DFT results

At the r²SCAN level, monoclinic Al1 P1 Rb1 in C2/m, No. 12 (on the lattice of RbInP) shows a mean NN distance of 2.754 Å and an average nearest-neighbor distance at the 4-coordinate Al site of 2.672 Å.
According to HSE06, rhombohedral Ag1 C1 N1 O1 in R3m, No. 160 (on the lattice of NaNCO) has a mean NN distance of 1.480 Å and an average nearest-neighbor distance at the 6-coordinate Ag site of 2.498 Å.
According to PBEsol, rhombohedral Ca1 H4 Ti1 in R-3m, No. 166 (on the lattice of SrTiH4) has a mean NN distance of 2.030 Å and an average nearest-neighbor distance at the 8-coordinate Ca site of 2.322 Å.
At the r²SCAN level, tetragonal Cu1 Pt2 Sc1 in P4/mmm, No. 123 (on the lattice of ScPt2Hg) shows a mean NN distance of 2.886 Å and an average nearest-neighbor distance at the 12-coordinate Cu site of 2.911 Å.
At the r2SCAN+D3(BJ) level, monoclinic N3 Zn1 in P21/c, No. 14 (on the lattice of HgN3) shows a mean NN distance of 1.406 Å and a mean first-shell distance at the Zn site of 2.094 Å.
At the PBEsol level, Nb3Ru4Al in R-3m (on the lattice of Nb3Ru4In) shows a mean NN distance of 2.685 Å and an average nearest-neighbor distance at the 14-coordinate Al site of 2.887 Å.
At the HSE06 level, cubic Bi1 O6 Pb2 Sc1 in Fm-3m, No. 225 (on the lattice of Ba2ScBiO6) shows a mean NN distance of 2.257 Å and an average nearest-neighbor distance at the 12-coordinate Pb site of 2.957 Å.
At the r2SCAN+rVV10 level, monoclinic chromium selenide bromide (CrSeBr) in C2/m, No. 12 (on the lattice of CrTeBr) shows a mean NN distance of 2.557 Å and an average nearest-neighbor distance at the 3-coordinate Se site of 2.508 Å.
According to HSE06, orthorhombic K2 O4 P1 Tl1 in Imm2, No. 44 (+1.5% biaxial strain in the (001) plane, other dimensions held) has a mean NN distance of 1.933 Å, a shortest O–X distance (X in the first shell) of 1.536 Å and a d_max from O to its first coordination shell of 1.555 Å.
At the HSE06 level, rhombohedral Cl6 K1 Na1 Sr2 in R3, No. 146 (-2.4% biaxial strain in the (10-10) plane, other dimensions held) shows a mean NN distance of 2.838 Å, a shortest Cl–X distance (X in the first shell) of 2.792 Å and a d_max from Cl to its first coordination shell of 3.198 Å.
According to HSE06, rhombohedral Ba2 Ge3 H3 In3 Sr1 in R3, No. 146 (on the lattice of Ba2SrIn3Sn3H3) has a mean NN distance of 2.374 Å and an average nearest-neighbor distance at the 3-coordinate Ge site of 2.820 Å.
At the HSE06 level, Ruddlesden-Popper Sr2TiO4 in I4/mmm (+1.5% shear strain between [110] and [001]) shows a mean NN distance of 2.106 Å, a shortest Ti–X distance (X in the first shell) of 1.942 Å and a d_max from Ti to its first coordination shell of 1.976 Å.
According to r²SCAN, Ti2NiZn5 in I4/mmm (+1% biaxial strain in the (110) plane, other dimensions held) has a mean NN distance of 2.629 Å, a shortest Zn–X distance (X in the first shell) of 2.596 Å and a d_max from Zn to its first coordination shell of 2.880 Å.
At the r²SCAN level, triclinic Cd4 S1 Se1 Sn4 Te6 in P-1, No. 2 (on the lattice of Sn4Ge4SeSTe6) shows a mean NN distance of 2.953 Å and an average nearest-neighbor distance at the 6-coordinate Cd site of 3.023 Å.
At the r²SCAN level, orthorhombic Ag1 Cu4 Pt3 in Pmm2, No. 25 (-3% uniaxial strain along [010], other dimensions held) shows a mean NN distance of 2.555 Å, a shortest Cu–X distance (X in the first shell) of 2.539 Å and a d_max from Cu to its first coordination shell of 2.831 Å.
According to r²SCAN, rhombohedral Mo1 O6 Ta1 V2 in R3, No. 146 (+1.6% biaxial strain in the (0001) plane, other dimensions held) has a mean NN distance of 2.038 Å, a shortest Ta–X distance (X in the first shell) of 2.051 Å and a d_max from Ta to its first coordination shell of 2.121 Å.